First-principles data

With DFT (r2SCAN), we obtain for Sn2SiGe in Imm2 a volume of 27.9 A^3/atom. Calculations on Pb<sub>3</sub>Sn<sub>2</sub>Se<sub>2</sub>Te<sub>3</sub> in Imm2 with DFT (PBEsol) yield a volume of 30.5 A^3/atom.